Ta3Fe3Ni3AlGa2 (Imm2) was studied in SevenNet-0 (machine-learned potential), where its atomic volume equals 13 Å3/atom.
ScPt5Si (P4/mmm) was studied in LDA, where its atomic volume equals 15 Å3/atom.
Ta2Cu (I4/mmm) was studied in PBEsol, where its atomic volume equals 16 Å3/atom.
Within r2SCAN, Sc3AlN4 (Cmmm) (biaxial ε_∥ = -1%, (001) plane) is found to have an atomic volume of 11 Å3/atom.